Ba3SnBr2 (space group Immm)
functional: r2SCAN+rVV10
bulk modulus: 22 GPa